DFT (LDA) gives a neutral Si-site vacancy (V_Si) (site 3 of 5) in SnSi5C2Ge4 (space group P1, No. 1) (simulation box of 24 atoms) an electronic DOS in a window of about ±0.4 eV centered on the Fermi energy of 0.172 states/eV per atom. hybrid DFT (HSE06) predicts that a neutral Ag-on-Al antisite (Ag_Al) in AlAg5 (space group P4/mmm, No. 123) (silver-rich, 24 atoms/cell) (remark: doubtful: it includes the strain energy of another functional's geometry) has an energy of formation of 0.05 eV. MACE-MPA-0 (machine-learned potential) predicts that In4Cu (space group P4/nbm, No. 125) has a formation energy of 0.01 eV per atom. DFT (r2SCAN) gives an As-for-Te substitution (As_Te) (next to 4 Hg) in ZnHg2Mg3Te6 (space group P3m1, No. 156) (sublattice concentration 1/18) (remark: doubtful: the moment doesn't fit the electron count, so bands are partly filled on this k-mesh) a total spin magnetic moment of the cell of 0.556 μ_B and a highest spin magnetic moment among all atomic sites of 0.062 μ_B.